Computed values

At the PET-MAD-S 1.6 (machine-learned potential) level, the neutral point defect v_{Mg} (next to 1 Al, 1 Bi and 10 Mg) in Al1 Bi1 Mg14 (P-6m2, no. 187) (32 atoms per supercell, pure elements as reference) shows an energy of formation of 0.8 eV. At the PBEsol level, the neutral point defect v_{C} (site 3 of 4) in C3 Hf1 Ta2 (P2/m, no. 10) (24 atoms per supercell, pure elements as reference) shows an energy of formation of 1.1 eV. According to PET-OMat-S (machine-learned potential), the neutral point defect v_{Ru} in In2 Li1 Ru1 (Fm-3m, no. 225) (32 atoms per supercell, pure elements as reference) has an energy of formation of -0.3 eV. According to r2SCAN, the neutral point defect v_{Mo} (next to 2 Mo, 1 Se and 5 Te) in a sheet of Mo3 Se2 Te6 W1 (24 atoms per supercell, pure elements as reference) (remark: doubtful: it includes the strain energy of another functional's geometry) has an energy of formation of 2.6 eV. At the r2SCAN level, the neutral point defect v_{Al} (next to 4 As) in Al1 As1 In1 Sb1 (P3m1, no. 156) (36 atoms per supercell, pure elements as reference) (remark: doubtful) shows an energy of formation of 3.4 eV. At the MACE-MPA-0 (machine-learned potential) level, a neutral Ge-on-Si antisite (site 4 of 5) in Ti4GeSi7 (C2) (24-atom cell, from the pure elements) shows an energy of formation of 0.4 eV. According to AM05, the neutral point defect Li_{i} in B1 YN (Y-rich limit, 32-atom supercell) (remark: doubtful: it includes the strain energy of another functional's geometry) has an energy of formation of 1.8 eV. According to r2SCAN, a neutral Nb vacancy (6-fold site) in TaNbN2 (Cm) (24-atom cell, from the pure elements) (remark: doubtful: it includes the strain energy of another functional's geometry) has an energy of formation of 4.0 eV. At the r2SCAN level, a neutral C-on-Si antisite in Ge2SiC (P-4m2) (32-atom cell, from the pure elements) shows an energy of formation of 0.5 eV. At the MACE-MPA-0 (machine-learned potential) level, the neutral point defect v_{Ga} (next to 4 P) in Al1 As1 Ga2 P2 (Imm2, no. 44) (30 atoms per supercell, pure elements as reference) shows an energy of formation of 3.2 eV. At the r2SCAN level, the neutral point defect v_{Si} (next to 4 Si and 4 Zr) in Si2 Zr1 (Cmcm, no. 63) (Si-rich limit, 30-atom supercell) shows an energy of formation of 1.6 eV. At the PBE+D3 level, the neutral point defect Au_{In} (site 1 of 3) in Au2 In3 Sn1 (R3m, no. 160) (24 atoms per supercell, pure elements as reference) (remark: doubtful: it includes the strain energy of another functional's geometry) shows an energy of formation of 0.3 eV.